Task: estimate the r²SCAN result for TaMoNiB2 (Imm2).
Answer: mass per unit volume 11.20 g/cm3, energy above the lowest-energy combination of other phases -21 meV/atom, E_coh per atom 6.78 eV per atom and total DOS at the Fermi energy 0.39 per eV per atom

Task: estimate the r2SCAN+rVV10 result for Ag2CdSSe3Sn (Cm, no. 8).
Answer: formation energy -0.4 eV per atom

Q: What does r²SCAN give for CTi2Tl (P4/nmm, no. 129)?
A: The mass per unit volume is 8.10 g/cm3, the energy above the lowest-energy combination of other phases is 260 meV/atom, the E_coh per atom is 5.18 eV per atom and the total DOS at the Fermi energy is 0.46 per eV per atom.
In the lab, CTi2Tl (P63/mmc) shows a density of 8.63 g/cm³ (theoretical density from lattice parameters).

Q: What does the Bethe-Salpeter equation for an X-ray absorption spectrum (on r2SCAN's bands) give for Ta2O5 (C2) (remark: at one of O's 3 sites)?
A: The X-ray absorption cross section at the first maximum of the oxygen K edge from the Bethe–Salpeter equation is 1.33 Mb.

Q: What does derived from AMSET without the carriers' screening of phonons (r2SCAN's bands fitted to HSE06's, with spin-orbit coupling), and from the phonons' Boltzmann equation (r2SCAN) give for AgCu2Sc3Se6 (P31m, no. 157) (temperature: 300)?
A: The peak n-type ZT at 900 K with the lattice thermal conductivity scaled from 300 K is 1.80.

Task: estimate the r²SCAN result for Al6Nb (R-3, no. 148).
Answer: mass per unit volume 3.73 g/cm3, energy above the lowest-energy combination of other phases 162 meV/atom, E_coh per atom 4.11 eV per atom and total DOS at the Fermi energy 0.55 per eV per atom

Task: estimate the rev-vdW-DF2 result for ZnAs2Cl2 (R-3m).
Answer: mean atomic volume 24 Å³/atom

Task: estimate the r2SCAN+D4 result for O7SeTe2 (Pmn2_1, no. 31).
Answer: mass per unit volume 4.86 g/cm3 and energy above the lowest-energy combination of other phases 32 meV/atom
Experimentally, O7SeTe2 (Pmn21) has a density of 4.85 g/cm³ (X-ray diffraction).